Calculated properties

ωB97M-V//r²SCAN+rVV10 with a CCSD(T) cluster correction run on NH2/NH-terminated amorphous Si3N4 (4.3 NH2/nm², 4.3 NH/nm²), reaction NH2* + pyrrole → NC4H4* + NH3, 1.16 nm² cell (remark: not checked against measurements; its edge-sharing tetrahedra may be unusually reactive; one patch of a glass that a learned potential made; the slab has a lower form) finished: ΔE, separated reactants → adsorbed products = -0.66 eV, overall reaction energy, separated reactants to separated products = -0.45 eV, energy cost of desorbing the volatile by-product = 0.21 eV
r²SCAN+rVV10//rev-vdW-DF2 run on reaction SiH2Cl* → SiH2* + Cl* on Si-terminated ZrSi2(021) (axes c < a < b) (remark: not checked against measurements) finished: reaction energy E_rxn, non-interacting separate adsorbates = -0.69 eV